Formula	Space group	System	Theory	Remark	Result
LaRh2SbAs	P4/nmm, No. 129	-	MS1	doubtful: it includes the strain energy of another functional's geometry	energy of formation -1.0 eV/atom
Ni2Sn3	R-3c	-	HSE06	doubtful: it includes the strain energy of another functional's geometry	energy of formation -0.2 eV/atom
In3Al3N4P2	P1, No. 1	neutral Al vacancy (VAl) (site 2 of 3), 24-atom cell	LAK	-	theoretical widest gap near the Fermi level 0.496 eV; theoretical gap between filled and empty levels 0.496 eV
hexagonal hafnium diboride	-	Na-for-Hf substitution (NaHf), 1 in 8	OFR2	doubtful: it includes the strain energy of another functional's geometry	substitution energy 4.3 eV